Calculated properties

Task: estimate the r²SCAN result for LuCo<sub>2</sub>Ge<sub>2</sub>(101) surface (space group I4/mmm) (top layer half a plane of Lu, then Co).
Answer: surface energy 1.8 J/m²

Task: estimate the r²SCAN result for a (103) slab of NbN (niobium nitride) (space group I4<sub>1</sub>md) (top layer Nb, then NbN and, on the other side, top layer N, then NbN).
Answer: mean surface energy 2.95 J/m² and mean tensile surface stress averaged over directions 4.4 N/m